DFT results

r²SCAN+rVV10 run on CaPb3Te2Br4 (Pm) finished: calculated energy band gap = 2.40 eV